DFT results

Ge1 In1 Se3 (P-31m) / r2SCAN+rVV10 / cell volume per atom: 25.7 A^3/atom
ordered LiBaSr0.5Ca0.5SiN3 (C2/c) / r2SCAN / cell volume per atom: 14.7 A^3/atom